compound & symmetry & case & functional & mean α_L (300–1200 K) from uMLIP molecular dynamics [×10⁻⁶ K⁻¹] \\
\hline
Ti2MnFe3 & P63/mmc & temperature: 1200 & PET-OMat, by classical dynamics & 10.6 \\